DFT results

r2SCAN predicts that the (001) surface of GdY15O24 in C2, monoclinic (top layer YO3, then GdY, from the bulk band edges) has an electron affinity of 0.48 eV.
r2SCAN with HSE06 band edges gives Fe(Zn) in 15R-ZnS in R3m, rhombohedral (3a site at x = 0, y = 0, z = 0.27, growth conditions giving the lowest defect formation energy) a formation energy with Fermi level at valence band top (charge +1) of -0.81 eV, a formation energy with Fermi level at valence band top (charge 0) of 0.26 eV and a formation energy with Fermi level at valence band top (charge -1) of 3.15 eV.
r2SCAN predicts that V(O)^× in rutile-type IrO2 (μ_O at the O-rich limit) has a unrelaxed formation energy of 4.13 eV and a change of net moment of 0.0 μB.
r2SCAN+rVV10 with HSE06 band edges gives H(i) in KNaTe in Pnma, orthorhombic (at the defect's most favorable μ limit) a formation energy with Fermi level in mid gap of 2.09 eV.
r2SCAN with HSE06 band edges gives N(O) in TlHCO2 in Pnna, orthorhombic (host decomposition products as atomic reservoirs) a formation energy with Fermi level at valence band top (charge +1) of 1.83 eV, a formation energy with Fermi level at valence band top (charge 0) of 2.82 eV and a formation energy with Fermi level at valence band top (charge -1) of 4.64 eV.
r2SCAN+rVV10 gives the (001) surface of Bi4InS7 in Cm, monoclinic (top layer Bi, then S) a work function of 3.90 eV.
r2SCAN predicts that V(Y)^× in Y2NiPt3Si4 in P-4m2, tetragonal (μ_Y at the Y-rich limit) has a formation energy of 4.50 eV.
r2SCAN gives the (21-30) surface of NdPO4 in P6222 (ending in O (out of Nd2P2O2) over NdPO3 (out of NdPO6), O, NdPO2 (out of Nd2P2O2), O, NdPO5 (out of NdPO6) and O, from the bulk band edges) (remark: 4f levels left out) an electron affinity of 1.84 eV.
r2SCAN predicts that the (11-20) surface of Bi6SeO12 in R-3, rhombohedral (top layer Bi, then O and BiO) has a tensile surface stress averaged over directions of 0.4 N/m.
HSE06 predicts that V(In) in ordered CuIn0.5Al0.5S2 in I-4, tetragonal (remark: further charges may be stable) has a transition level above valence band (-1/-2) of 1.00 eV, a transition level below conduction band (-1/-2) of 1.06 eV, a transition level above valence band (-2/-3) of 1.43 eV and a transition level below conduction band (-2/-3) of 0.64 eV.
r2SCAN gives a substitutionally disordered alloy of YMg1−xAux (x = 0.5) in Pm-3m, cubic a formation energy of -0.51 eV per atom.
r2SCAN predicts that the (10-11) surface of Cu2MnTi3S8 in R-3m, rhombohedral (top layer half a layer of Ti, then Cu) has an outer atoms move out from slab middle (Ti) of -0.43 Å.
r2SCAN gives the (110) surface of GaNb3O9 in Pmc21, orthorhombic (top layer 2 O, then Ga and O, from the bulk band edges) an ionization energy of 7.75 eV.
r2SCAN predicts that the (110) surface of Ti3Sn in Cmcm (ending in TiSn over Ti) has an outer atoms move out from slab middle (Sn) of 0.05 Å and an outer atoms move out from slab middle (Ti) of -0.38 Å.
r2SCAN with HSE06 band edges gives V(Mg) in Na4MgTeO6 in C2, monoclinic (at the defect's most favorable μ limit) a formation energy with Fermi level at valence band top (charge +3) of 2.29 eV, a formation energy with Fermi level at valence band top (charge +2) of 2.42 eV, a formation energy with Fermi level at valence band top (charge -1) of 5.07 eV and a formation energy with Fermi level at valence band top (charge -2) of 7.71 eV.
HSE06 gives Ni on Si's site in orthorhombic Ba2SiO4 in Pnma a transition level above valence band (+1/0) of 0.74 eV, a transition level below conduction band (+1/0) of 5.68 eV, a transition level above valence band (0/-1) of 1.63 eV, a transition level below conduction band (0/-1) of 4.79 eV, a transition level above valence band (-1/-2) of 3.59 eV and a transition level below conduction band (-1/-2) of 2.83 eV.